Computed values

Q: What does r²SCAN give for the bound vacancy–boron pair in Cu (Fm3̄m, cubic) (vacancies in equilibrium, under 1 bar each of B2H6 and H2, if no compound forms) (remark: not checked against measurements)?
A: The log10 of the solubility in B atoms per host atom (100 °C) is -15.6 and the log10 of the solubility in B atoms per host atom (400 °C) is -5.4.

Task: estimate the PBEsol on rescaled r²SCAN geometries result for B trapped at a vacancy in Ti (P63/mmc) (vacancies in equilibrium, under 1 bar each of B2H6 and H2, if no compound forms) (remark: not checked against measurements; beyond the dilute limit, so only a formal value).
Answer: log10 of the solubility in B atoms per host atom (100 °C) -0.5, log10 of the solubility in B atoms per host atom (400 °C) 2.5 and log10 of the solubility in B atoms per host atom (800 °C) 4.1

Task: estimate the RPBE on rescaled r²SCAN geometries result for B in an interstitial position (Bᵢ) in Ru (P6₃/mmc, hexagonal) (under 1 bar each of B2H6 and H2, if no compound forms) (remark: the same calculation in r2SCAN missed its lab check on heats of solution; beyond the dilute limit, so only a formal value).
Answer: log10 of the solubility in B atoms per host atom (400 °C) -1.0 and log10 of the solubility in B atoms per host atom (800 °C) 1.3

Task: estimate the r²SCAN+rVV10 on rescaled r²SCAN geometries result for B in an interstitial position (Bᵢ) in Ir (Fm3̄m, cubic) (under 1 bar each of B2H6 and H2, if no compound forms) (remark: the same calculation in r2SCAN missed its lab check on heats of solution; beyond the dilute limit, so only a formal value).
Answer: log10 of the solubility in B atoms per host atom (400 °C) -1.4 and log10 of the solubility in B atoms per host atom (800 °C) 1.1

Task: estimate the RPBE result for B trapped at a vacancy in Co (Fm-3m) (ferromagnetic, vacancies in equilibrium, under 1 bar each of B2H6 and H2, if no compound forms) (remark: not checked against measurements).
Answer: log10 of the solubility in B atoms per host atom (100 °C) -6.0

Q: What does r²SCAN+rVV10 on rescaled r²SCAN geometries give for the bound vacancy–boron pair in Mo (Im3̄m, cubic) (vacancies in equilibrium, under 1 bar each of B2H6 and H2, if no compound forms) (remark: not checked against measurements; beyond the dilute limit, so only a formal value)?
A: The log10 of the solubility in B atoms per host atom (800 °C) is -1.9.

Task: estimate the r²SCAN+rVV10 on rescaled r²SCAN geometries result for interstitial B in TiC (Fm-3m) (under 1 bar each of B2H6 and H2, if no compound forms) (remark: not checked against measurements).
Answer: log10 of the solubility in B atoms per host atom (100 °C) -19.6, log10 of the solubility in B atoms per host atom (400 °C) -8.7 and log10 of the solubility in B atoms per host atom (800 °C) -3.5

Task: estimate the r²SCAN+rVV10 on rescaled r²SCAN geometries result for interstitial B in W (Im-3m) (under 1 bar each of B2H6 and H2, if no compound forms) (remark: the same calculation in r2SCAN missed its lab check on heats of solution).
Answer: log10 of the solubility in B atoms per host atom (100 °C) -23.5, log10 of the solubility in B atoms per host atom (400 °C) -10.6 and log10 of the solubility in B atoms per host atom (800 °C) -4.5

Task: estimate the PBEsol on rescaled r²SCAN geometries result for B in an interstitial position (Bᵢ) in TiAl (P4/mmm, tetragonal) (under 1 bar each of B2H6 and H2, if no compound forms) (remark: not checked against measurements; run without spin, though r2SCAN would give the crystal moments; beyond the dilute limit, so only a formal value).
Answer: log10 of the solubility in B atoms per host atom (100 °C) 5.8, log10 of the solubility in B atoms per host atom (400 °C) 5.3 and log10 of the solubility in B atoms per host atom (800 °C) 5.2

Q: What does r²SCAN give for the bound vacancy–boron pair in Pt (Fm3̄m, cubic) (vacancies in equilibrium, under 1 bar each of B2H6 and H2, if no compound forms) (remark: not checked against measurements; run without spin, though r2SCAN would give the crystal moments; beyond the dilute limit, so only a formal value)?
A: The log10 of the solubility in B atoms per host atom (100 °C) is 6.5, the log10 of the solubility in B atoms per host atom (400 °C) is 6.3 and the log10 of the solubility in B atoms per host atom (800 °C) is 6.3.

Task: estimate the RPBE on rescaled r²SCAN geometries result for B in an interstitial position (Bᵢ) in RuSi (Pm3̄m, cubic) (under 1 bar each of B2H6 and H2, if no compound forms) (remark: not checked against measurements).
Answer: log10 of the solubility in B atoms per host atom (100 °C) -28.1, log10 of the solubility in B atoms per host atom (400 °C) -13.3 and log10 of the solubility in B atoms per host atom (800 °C) -6.3

Task: estimate the RPBE on rescaled r²SCAN geometries result for B in an interstitial position (Bᵢ) in CoAl (Pm3̄m, cubic) (under 1 bar each of B2H6 and H2, if no compound forms) (remark: not checked against measurements; run without spin, though r2SCAN would give the crystal moments).
Answer: log10 of the solubility in B atoms per host atom (100 °C) -35.0, log10 of the solubility in B atoms per host atom (400 °C) -17.1 and log10 of the solubility in B atoms per host atom (800 °C) -8.8

Task: estimate the PBEsol on rescaled r²SCAN geometries result for B in an interstitial position (Bᵢ) in RuAl (Pm3̄m, cubic) (under 1 bar each of B2H6 and H2, if no compound forms) (remark: not checked against measurements; beyond the dilute limit, so only a formal value).
Answer: log10 of the solubility in B atoms per host atom (400 °C) -0.8 and log10 of the solubility in B atoms per host atom (800 °C) 1.5

Q: What does RPBE on rescaled r²SCAN geometries give for B in an interstitial position (Bᵢ) in Al₃Sc (Pm3̄m, cubic) (under 1 bar each of B2H6 and H2, if no compound forms) (remark: not checked against measurements; beyond the dilute limit, so only a formal value)?
A: The log10 of the solubility in B atoms per host atom (800 °C) is -1.5.

Q: What does PBEsol on rescaled r²SCAN geometries give for interstitial B in RhSi (Pnma) (under 1 bar each of B2H6 and H2, if no compound forms) (remark: not checked against measurements; beyond the dilute limit, so only a formal value)?
A: The log10 of the solubility in B atoms per host atom (800 °C) is -0.7.

Task: estimate the RPBE on rescaled r²SCAN geometries result for B in an interstitial position (Bᵢ) in RhAl (Pm3̄m, cubic) (under 1 bar each of B2H6 and H2, if no compound forms) (remark: not checked against measurements).
Answer: log10 of the solubility in B atoms per host atom (100 °C) -42.6, log10 of the solubility in B atoms per host atom (400 °C) -21.3 and log10 of the solubility in B atoms per host atom (800 °C) -11.3

Q: What does RPBE on rescaled r²SCAN geometries give for B in an interstitial position (Bᵢ) in TiSi₂ (Fddd, orthorhombic) (under 1 bar each of B2H6 and H2, if no compound forms) (remark: not checked against measurements)?
A: The log10 of the solubility in B atoms per host atom (100 °C) is -3.4.

Task: estimate the RPBE on rescaled r²SCAN geometries result for B in an interstitial position (Bᵢ) in WSi₂ (I4/mmm, tetragonal) (under 1 bar each of B2H6 and H2, if no compound forms) (remark: not checked against measurements).
Answer: log10 of the solubility in B atoms per host atom (100 °C) -31.2, log10 of the solubility in B atoms per host atom (400 °C) -15.1 and log10 of the solubility in B atoms per host atom (800 °C) -7.6